Calculated properties

LAK run on ordered MgHf0.5Ti0.5O3 [R3, No. 146], +1.5% axial strain in the [0001] direction finished: theoretical VBM–CBM gap = 4.2 eV
LDA run on Hf3TaPd2 [P4mm] finished: theoretical VBM–CBM gap = 0.0 eV